First-principles data

At the HSE06+D3 level, rhombohedral Mg2TeBr2 in R3m, No. 160 shows a calculated bandgap of 2.28 eV.
According to HSE06, BeZr6I12 in R-3 has a calculated bandgap of 1.45 eV.
According to HSE06+D3, orthorhombic BaMgHgSb2 in Pnma, No. 62 has a calculated bandgap of 0.56 eV.
According to DD-RSH-CAM with spin-orbit coupling, monoclinic CuSbS2 in C2/c, No. 15 has a calculated bandgap of 1.95 eV. In the lab, CuSbS2 (Pnma) shows a band gap of 1.5 eV.
At the r2SCAN level, trigonal Ni11GaGe4Si2O24 in P-3m1, No. 164 shows a calculated bandgap of 0.00 eV.
At the HSE06 level, rhombohedral CdIn2SnO6 in R3, No. 146 shows a calculated bandgap of 2.67 eV.
At the r2SCAN+rVV10 level, rhombohedral Cs4BeSb2 in R-3m, No. 166 shows a calculated bandgap of 1.40 eV.
According to evGW0, Be2GeSiN4 in Pmn21 has a calculated bandgap of 6.71 eV.
At the r2SCAN level, GaAlN2 in R3m shows a calculated bandgap of 3.07 eV.
According to r2SCAN+rVV10, rhombohedral (NO)(PF6) in R3, No. 146 has a calculated bandgap of 2.39 eV.
At the r2SCAN level, tetragonal Co7Ni8Ga in P4/mmm, No. 123 shows a calculated bandgap of 0.00 eV.
At the r2SCAN+rVV10 level, HgB2Se2 in P-3m1 shows a calculated bandgap of 0.78 eV.
According to r2SCAN, tetragonal CaIn2SnN4 in I-42m, No. 121 has a calculated bandgap of 0.83 eV.
According to r2SCAN+rVV10, tetragonal ordered InAs0.2P0.8 in I-4, No. 82 has a calculated bandgap of 0.87 eV.
At the r2SCAN level, trigonal Sc2NbN3 in P-3m1, No. 164 shows a calculated bandgap of 0.00 eV.
According to r2SCAN+U, cubic Fe5O8 in P4332, No. 212 has a calculated bandgap of 0.00 eV.